At the r²SCAN+rVV10 level, rhombohedral copper zinc telluride CuZnTe2 in R3m, rhombohedral shows a bulk modulus B of 58 GPa.
At the HSE06 level, cubic yttrium silver titanium oxide YAg3Ti4O12 in Im-3, cubic shows a calculated Eg (one spin channel) of 2.75 eV.
At the r²SCAN level, hexagonal LaAg2In intermetallic in P63/mmc, hexagonal shows a product of resistivity and electron mean free path along the least favourable axis of 18.2 ×10⁻¹⁶ Ω m².
According to r²SCAN, tetragonal Fe2PdAu intermetallic in P4/mmm, tetragonal has a density of states at the Fermi level of 0.57 per eV per atom.
According to r²SCAN, tetragonal V3Mn2 intermetallic in P4/mmm, tetragonal has a real relative permittivity (n² − k²) at 633 nm of 6.0 and an ε2 at 633 nm of 20.
At the r²SCAN+rVV10 level, trigonal lithium indium protactinium chloride LiInPaCl6 in P-31c, trigonal shows an occupation n_5s per In atom of 1.9, a barycentre of the filled part of the In 5s band referenced to the valence band edge Ev of -3.11 eV, an occupation n_5p per In atom of 0.7, an occupation n_6d per Pa atom of 2.1, an occupation n_5f per Pa atom of 1.8 and a barycentre of the filled part of the Pa 5f band referenced to the valence band edge Ev of -1.56 eV.
At the r²SCAN+rVV10 level, monoclinic rubidium bismuth beryllium sulfide RbBiBeS3 in P21/m, monoclinic shows an occupation n_4p per Rb atom of 6.0, a barycentre of the filled part of the Rb 4p band referenced to the valence band edge Ev of -10.32 eV, an occupation n_6s per Bi atom of 1.9, a barycentre of the filled part of the Bi 6s band referenced to the valence band edge Ev of -9.47 eV, an occupation n_6p per Bi atom of 2.1 and an occupation n_3p per S atom of 4.8.
According to r²SCAN+rVV10, Sn-119 Moessbauer spectrometry of monoclinic C4H14O6P2Sn in P21/c, monoclinic has a δ(Sn) relative to CaSnO3 or SnO2 of 1.31 mm/s, a Sn Mössbauer ΔEQ of 4.81 mm/s, an electric field gradient Vzz at Sn of -58.0 ×10²¹ V/m² and an electric field gradient asymmetry η at the tin nucleus of 0.03.
At the r²SCAN level, cubic chromium manganese iron antimonide CrMnFeSb in F-43m, cubic shows an E_form of 0.1 eV/atom.
At the r²SCAN level, monoclinic calcium niobium oxynitride (CaNbO2N) in P21/c, monoclinic shows a convex hull distance ΔE_hull of 62 meV/atom, a cohesive energy of the solid of 6.28 eV/atom and a crystal density of 4.86 g/cm3.
At the r²SCAN level, orthorhombic MnPd5Cu6 intermetallic in Immm, orthorhombic shows a mean Bader atomic volume of manganese of 11.2 Å³, a mean Bader atomic volume of palladium of 15.9 Å³ and a mean Bader atomic volume of copper of 11.5 Å³.
At the r²SCAN level, orthorhombic Ba2ZnSn3 intermetallic in Fmmm, orthorhombic shows a product of resistivity and electron mean free path along the least favourable axis of 111 ×10⁻¹⁶ Ω m².
At the r²SCAN+U level, trigonal cesium strontium uranium chloride CsSrUCl6 in P-31c, trigonal shows a magnitude of CQ(Sr) of 10.2 MHz, a maximum strontium nuclear quadrupole resonance (NQR) frequency of 1.70 MHz, an electric field gradient Vzz at Cl of -2.49 ×10²¹ V/m², an electric field gradient asymmetry η at the chlorine nucleus of 0.93, a magnitude of CQ(Cl) of 4.91 MHz and a maximum chlorine nuclear quadrupole resonance (NQR) frequency of 2.79 MHz.
At the r²SCAN level, triclinic C13H10Ag3As2NO5 in P-1, triclinic shows a bandgap (r2SCAN, SOC not included) of 2.45 eV.
At the r²SCAN level, orthorhombic lanthanum rhodium silicide La4Rh3Si in Pmm2, orthorhombic shows a Drude plasma frequency of 2.69 eV, a √⟨v_F²⟩ of 3.45 ×10⁵ m/s, a resistivity–mean free path product (ρλ) of 25.3 ×10⁻¹⁶ Ω m², a plasma frequency along the direction where it is lowest of 2.01 eV, a Drude plasma energy (maximum over directions) of 3.00 eV and a ρλ product along the best axis of 21.0 ×10⁻¹⁶ Ω m².
According to r²SCAN+rVV10, C14H17FN2O2S in P21 has an occupation n_2p per N atom of 3.3, a barycentre of the filled part of the N 2p band referenced to the valence band edge Ev of -4.70 eV, an occupation n_3p per S atom of 2.6, a barycentre of the filled part of the S 3p band referenced to the valence band edge Ev of -4.69 eV, an occupation n_2p per F atom of 5.3 and a barycentre of the filled part of the F 2p band referenced to the valence band edge Ev of -6.09 eV.